First-principles data

compound; space group; functional; result
V-Ni-Rh compound VNi14Rh; No. 38; DFT-r2SCAN; "site moments (V) -0.90 μB; site moments (Rh) 0.45 μB"
KLiU2S4 (potassium lithium uranium sulfide); No. 63; DFT-r2SCAN; site moments (U) 2.54 μB
Sc-Mo-Fe compound ScMoFe4; No. 216; DFT-r2SCAN; "site moments (Sc) -0.34 μB; site moments (Mo) -0.67 μB; site moments (Fe) 2.52 μB"
CrAu8Ga2; C2/m; DFT-r2SCAN; site moments (Cr) 3.80 μB
K3Ce2YS6 (potassium cerium yttrium sulfide); No. 12; r2SCAN+rVV10; site moments (Ce) 0.99 μB
V-Ni-Pt compound VNi3Pt; No. 8; DFT-r2SCAN; "site moments (V) -0.23 μB; site moments (Pt) 0.10 μB"
Cu2HgMnSe4; I-42m; DFT-r2SCAN; "site moments (Cu) -0.25 μB; site moments (Mn) 3.85 μB; site moments (Se) -0.12 μB"
Sr-Tl-In compound Sr8TlIn2; No. 12; DFT-r2SCAN; "site moments (Tl) -0.15 μB; site moments (In) -0.05 μB"
Sr4CaMn2O6S2; P-4m2; DFT-r2SCAN; site moments (Mn) 3.24 μB
Ba2CePuO6 (barium cerium plutonium oxide); No. 14; DFT-r2SCAN; "site moments (Ce) 0.06 μB; site moments (Pu) 3.53 μB"
CuRe2N4H12O8; No. 2; r2SCAN+rVV10; site moments (Cu) 0.65 μB
Co2NpBr8; C2/m; r2SCAN+U+rVV10; site moments (Np) 3.00 μB
TlNpSn2Cl8 (thallium neptunium tin chloride); No. 2; r2SCAN+rVV10; site moments (Np) 3.68 μB
LaMnNiGe2 (lanthanum manganese nickel germanide); No. 119; DFT-r2SCAN; "site moments (La) 0.04 μB; site moments (Mn) 3.65 μB; site moments (Ni) 0.32 μB; site moments (Ge) -0.05 μB"
Li2Mn3CrO8 (lithium manganese chromium oxide); No. 12; r2SCAN+U; site moments (Cr) -2.40 μB
Nb6PtSb (niobium platinum antimonide); No. 200; DFT-r2SCAN; "site moments (Nb) 0.14 μB; site moments (Pt) 0.16 μB"